{"compound": "diamond (carbon)", "system": "(111) slab, 16.4 Å film, hydrogen-capped", "method": "GGA-PBEsol", "film thickness t between the outermost non-hydrogen atom centers [Å]": 14.84, "d_min (non-H atoms only) [Å]": 1.530}
{"compound": "GeSi3(11-20) surface", "space_group": "P3m1", "system": "5.8 Å film, hydrogen-capped", "method": "DFT-LDA", "film thickness t between the outermost non-hydrogen atom centers [Å]": 3.856, "d_min (non-H atoms only) [Å]": 2.329}
{"compound": "SnGe2C3", "space_group": "Imm2", "system": "(010) surface, 15.0 Å film, hydrogen-capped", "method": "GGA-PBEsol", "film thickness t between the outermost non-hydrogen atom centers [Å]": 13.46, "d_min (non-H atoms only) [Å]": 1.957}
{"compound": "GeSi5(11-20) surface", "space_group": "P3m1", "system": "5.8 Å film, hydrogen-capped", "method": "GGA-PBEsol", "film thickness t between the outermost non-hydrogen atom centers [Å]": 3.891, "d_min (non-H atoms only) [Å]": 2.338}